Computed values

Q: What does r²SCAN give for delafossite CuInO2 [R-3m]?
A: The arithmetic mean of the Voigt and Reuss shear moduli is 39.68 GPa, the E_Hill is 108.8 GPa, the single-crystal elastic constant C11 is 190.2 GPa, the single-crystal elastic constant C12 is 81.12 GPa, the single-crystal elastic constant C13 is 109.7 GPa and the single-crystal elastic constant C33 is 349.7 GPa.

Q: What does HSE give for the (010) surface plane of La3Co2Ga3 [C2/m] (4.4 Å slab) (remark: doubtful: it includes the strain energy of another functional's geometry)?
A: The surface energy is 1.1 J/m2.

Task: estimate the GGA-PBEsol result for neutral Pd_Sc (11-fold site) in Sc5Pd2As [Fmmm] (32-atom simulation cell).
Answer: DOS within ~0.4 eV of E_F 0.920 states/eV per atom

Task: estimate the r2SCAN+rVV10 result for Cd2SeTe [P4/nmm].
Answer: cell length a 4.156 Å and c-axis length 11.75 Å

Task: estimate the TM result for HfTiNi2Si2 [Pmn21] (remark: doubtful: it includes the strain energy of another functional's geometry).
Answer: heat of formation -1.0 eV atom⁻¹

Q: What does HISS give for Bi substituting for S (site 2 of 2) in a sheet of Sn3S5Se (1 in 20)?
A: The total magnetic moment per cell is 1 μB and the largest single-site spin moment (m_max) is 0.280 μB.

Task: estimate the WC result for the (100) surface plane of TaZn8 [I4/mmm] (4.1 Å slab).
Answer: workfunction 3.8 eV

Q: What does r²SCAN give for Sr2AgZn [Amm2]?
A: The cell length a is 4.580 Å, the b-axis lattice constant is 4.618 Å, the c-axis length is 11.97 Å, the volumetric mass density is 4.571 g/cm³, the mean nearest-neighbor separation is 3.035 Å and the shortest interatomic distance is 2.717 Å.

Q: What does GGA-PBEsol give for Ag substituting for Hg in CdHgZn2Se4 [Pm] (1 in 4)?
A: The computed maximum bandgap in the neighbourhood of the Fermi energy is 0.239 eV and the computed electronic gap between occupied and empty levels is 0.000 eV.

Q: What does RPA@r2SCAN give for B4PN3 [Imm2]?
A: The heat of formation is -0.7 eV atom⁻¹.

Q: What does r²SCAN give for neutral V_Rh (5-fold site) in Sr2Rh3PtGa4 [P-4m2] (30-atom simulation cell)?
A: The DOS within ~0.4 eV of E_F is 0.424 states/eV per atom.

Task: estimate the GGA-PBEsol result for the (10-10) surface plane of Pd6Ge2Sb [P-62m] (18.5 Å slab).
Answer: surface energy 1.5 J/m2

Q: What does SevenNet-0 (machine-learned potential) give for Zn2OS [I-42d]?
A: The cell volume per atom is 16 Å^3/atom.

Task: estimate the HISS result for neutral B_i in TiCu2Ge [P4/mmm] (32-atom simulation cell).
Answer: DOS within ~0.4 eV of E_F 0.305 states/eV per atom

Q: What does r²SCAN give for Cs_Ba in Ba3NiO4 [R-3c] (1 out of 12)?
A: The substitution energy E_sub is 3.4 eV.

Q: What does HSE03 give for the (100) surface plane of RuWO5 [Pmma] (7.7 Å slab)?
A: The workfunction is 4.6 eV.

Q: What does LDA (VWN) give for the (100) surface plane of TiRhCu2 [I4/mmm] (7.1 Å slab) (remark: doubtful: it includes the strain energy of another functional's geometry)?
A: The surface energy is 2.5 J/m2.

Task: estimate the N12 result for In8As2PSb5 [Cm].
Answer: ΔH_mix relative to In8P3Sb5 (Cm) and In8As3Sb5 (Cm) 0.459 meV/atom

Task: estimate the GGA-PBEsol result for Si2GeSn [R-3m].
Answer: DOS within ~0.4 eV of E_F 0.077 states/eV per atom

Q: What does r2SCAN+D3(BJ) give for neutral V_Se (site 5 of 6) in In2Ga2SSe3 [P3m1] (48-atom supercell, referenced to the pure elements)?
A: The E_f is 3.4 eV.

Q: What does GGA-PBEsol give for VOF [Pnma]?
A: The magnetic moment is 0.7 μB per atom.

Q: What does SOGGA give for the (110) surface plane of NiSe2 [I4_1/amd] (9.7 Å slab) (remark: doubtful: it includes the strain energy of another functional's geometry)?
A: The surface energy is 0.5 J/m2.

Q: What does EAM (force field) give for TaW5Mo [Fmm2]?
A: The arithmetic mean of the Voigt and Reuss shear moduli is 135.4 GPa, the E_Hill is 350.9 GPa, the isotropic Poisson ratio (VRH) is 0.295, the speed of sound (longitudinal, polycrystalline) is 5.144 km s⁻¹, the speed of sound (shear waves, polycrystal) is 2.772 km s⁻¹ and the Θ_D (elastic) is 364.9 K.

Q: What does B1WC give for Pb_Sn (6-fold site) in Sn3As2Se6 [P-3] (1 out of 9)?
A: The computed maximum bandgap in the neighbourhood of the Fermi energy is 0.717 eV and the computed electronic gap between occupied and empty levels is 0.717 eV.

Q: What does HSE give for YPt4Ge [Pmma] (remark: doubtful: it includes the strain energy of another functional's geometry)?
A: The heat of formation is -0.9 eV atom⁻¹.

Q: What does r²SCAN give for neutral V_P (next to 1 B) in Ga3Al2B3P8 [P222] (32-atom supercell, referenced to the pure elements)?
A: The E_f is 3.0 eV.

Task: estimate the HSE result for a slab cut parallel to the (100) plane of Pd7Ni5 (thickness of about 11 Å, with substitution of the outermost Ni by Co) (remark: doubtful: the cells may be in different spin or electronic states, so their differences needn't come from the stated change).
Answer: DOS within ~0.2 eV of E_F 0.280 states/eV per atom, spin polarization ratio near the Fermi energy -18.77 % and largest single-site spin moment (m_max) 2.483 μB

Q: What does GGA-PBEsol give for neutral Y_Al in YNb2Al4 [I4/mmm] (28-atom simulation cell) (remark: doubtful: the average over energy may be far from the value at the Fermi level itself, and can even change the other way)?
A: The DOS within ~0.4 eV of E_F is 0.594 states/eV per atom.

Task: estimate the r²SCAN result for Cl_Se (site 2 of 2) in Cd5Zn5S8Se2 [Cm] (1 out of 4).
Answer: cell length a 29.24 Å, b-axis lattice constant 3.972 Å, c-axis length 8.050 Å, mean distance between the dopant and its 4 nearest neighbours 2.679 Å and relative change in mean atomic volume 0.840 %

Q: What does DFT-LDA give for As_Se in Zn4S3Se [P6_3mc] (1 out of 6)?
A: The computed maximum bandgap in the neighbourhood of the Fermi energy is 0.938 eV and the computed electronic gap between occupied and empty levels is 0.000 eV.

Q: What does HSEsol give for Pt4NiAu [P4/mmm]?
A: The computed electronic band gap is 0.0 eV.

Q: What does HSE06+D3(BJ) give for neutral V_Se (site 1 of 6) in TaPt3Se6Te2 [P3m1] (36-atom supercell, referenced to the pure elements) (remark: doubtful: it includes the strain energy of another functional's geometry)?
A: The E_f is 2.8 eV.